Computed values

Crystal & System & Functional & Remark & Result \\
\hline
a-InGaZnO$_4$ (cooling rate 3 K/ps) & O atom (neighbours Ga at 1.94 Å (which has 5 O), In at 2.16 Å (5 O), In at 2.16 Å (6 O), Ga at 2.31 Å (5 O)), undefected host, quenched structure no. 1, broadening width 1 eV, energies corrected to reproduce the experimental peak in ZnO & r2SCAN with a full core hole & not checked against measurements; a learned potential made the glass & X-ray absorption cross-section σ at O K-edge peak 1 of 3 0.80 Mb; O K-edge XAS peak cross-section (peak 2 of 3) 0.99 Mb; photoabsorption cross-section σ at the 3rd of 3 O K-edge peaks 0.37 Mb \\
2H-WSe$_2$ & Al$_{\mathrm{W}}$ defect & r2SCAN+rVV10 with HSE06 band edges & the carriers may be the host's own; this method missed its lab check on levels & zero-phonon line energy E$_{ZPL}$ for capture of an electron by the defect with charge 0 0.94 eV; Franck–Condon shift for electron capture at charge 0 0.07 eV; emission FWHM at 300 K for electron capture in charge state 0 0.14 eV \\
gaseous TaF5(SMe2) & name: (dimethyl sulfide)pentafluorotantalum & ωB97M-V without VV10//ωB97X-D3(BJ) & not checked against measurements & electronic contribution to the mean static polarizability 13.0 Å3 \\
Pd_6/NH-TiN(111) (full NH layer on the next N sites) & lowest-energy geometry found, no chemical reaction with the support & PBEsol & the same calculation in r2SCAN+rVV10 missed its lab check; an idealized termination & energy gain per atom on clustering of isolated adatoms (positive if clustering is favourable) 1.12 eV; detachment energy of one atom to an isolated adatom 1.76 eV; per-atom energy with the bulk metal as zero 1.74 eV; per-atom atomization energy of the supported cluster, to free atoms and the bare surface 2.70 eV; E$_{frag}$ (4 + 2 atoms, fragments adsorbed) 2.59 eV; E$_{frag}$ (3 + 3 atoms, fragments adsorbed) 3.16 eV \\
the reaction CHCCHCCH* → CHCCHCC* + H* on Al/Co-terminated CoAl(110) & - & RPBE//rev-vdW-DF2 & not checked against measurements & reaction energy with each species adsorbed separately -0.02 eV \\
SiO$_2$(101) (α-cristobalite, OSiMe3: 2.4 nm⁻², OH: 2.4 nm⁻²) & surface O atom (bonded to H and Si, and to Ga of the adsorbate; 3.4 Å below the adsorbate-free surface's top heavy atom) beside intact adsorbed GaMe3, surface coverage 0.61 nm⁻² & PBEsol ΔSCF on r2SCAN+rVV10 geometries & its lab check passed, but had no case like this; one of several forms of this termination & O 1s XPS binding energy referred to the vacuum level of the surface before adsorption and calibrated to a single measured peak 538.20 eV; O 1s core-level shift with respect to the substrate line 0.97 eV \\
elementary step NH$_2$NH* + * → NHNH* + H* on Ru(10$\bar{1}$1) & - & rev-vdW-DF2 & this method missed its lab check & forward activation barrier from the adsorbed reactant 0.77 eV \\
gas-phase reaction Ru(tmm)(CO)2 + Si(OOH)(OSiH3)3 → RuH(OOSi(OSiH3)3)(tmm)(CO)2 & second reactant: a molecular model of a hydroperoxide; surface modeled: silica; tmm: trimethylenemethane & r2SCAN-D4//ωB97X-D3(BJ) & not checked against measurements & ΔH‡ (298 K, singlet path, vs. separated reactants) 24.1 kJ/mol \\